Computed values

CuInSn (space group P4$_{2}$/mmc), (101) surface, d$_{slab}$ = 10.9 Å by DFT-PBEsol → specific surface energy 0.68 J/m^2
Au$_{3}$PdSn$_{6}$ (space group P3m1), (11$\bar{2}$0) surface, d$_{slab}$ = 6.8 Å by DFT-HSE06 (remark: doubtful: it includes the strain energy of another functional's geometry) → specific surface energy 0.59 J/m^2
CrB-type ScSi by r2SCAN-L → near-Fermi-level density of states (DOS, window half-width ≈ 0.4 eV) 0.530 states/eV per atom
AuNiSn$_{3}$ (space group P2$_{1}$/c), (001) surface, d$_{slab}$ = 8.4 Å by SevenNet-0 (machine-learned potential) → specific surface energy 0.33 J/m^2
Cu$_{2}$Ni$_{6}$Pb$_{11}$Sn (space group Pm) by DFT-r2SCAN → average distance d$_{avg}$ from Cu to the 2 nearest atoms 2.519 angstrom
In$_{4}$LuNi$_{2}$Y (space group Amm2) by DFT-PBEsol → K$_{0}$ 94 GPa
LaSeSn (space group P4/nmm), neutral La vacancy, 24-atom supercell by DFT-PBEsol → near-Fermi-level density of states (DOS, window half-width ≈ 0.4 eV) 0.575 states/eV per atom
Bi2CuO4 (space group P4/ncc), Si substituting for Cu, 1 in 4 by DFT-r2SCAN (remark: not the ground state) → net magnetic moment of the simulation cell (spin only) 1 μB, max. atomic spin moment m$_{s}$ 0.511 μB